First-principles data

compound; space group; case; method; remark; activation energy for interstitial diffusion at equilibrium under Zr-rich conditions, referenced to the most stable site [eV]; activation energy for interstitial diffusion at equilibrium under C-rich conditions, referenced to the most stable site [eV]
ZrC; No. 225; dissolved Si, rich limits set by the pure elements or spontaneous vacancies, ignoring other compounds; PBEsol on r2SCAN geometries; not checked against measurements; 5.58; 4.61